| Compound | Space group | Case | Theory | Result |
|---|---|---|---|---|
| MgLaYAl | P-43m, cubic | - | HSE06 | calculated bandgap 0.00 eV |
| UCdO4 | R-3m, rhombohedral | (0001) biaxial strain, ε = +1.5% | r2SCAN | ε(0) 22.1 |